Q: What does LAK on r2SCAN geometries give for an O atom (bonded to 1 In, 1 Ga and 1 Zn; to 2 In, 1 Ga and 1 Zn without the defect; 3.17 Å from the defect) at interstitial H (charge +1; as a hydroxyl; nearest metals Zn at 2.4 Å, In at 2.6 Å, In at 2.7 Å, Zn at 2.9 Å and Zn at 3.0 Å) in a-InGaZnO4 obtained at a quenching rate of 3 K ps⁻¹ (remark: such values missed their lab check; a learned potential made the glass)?
A: The ¹⁷O NMR quadrupolar coupling parameter C_Q is 4.92 MHz.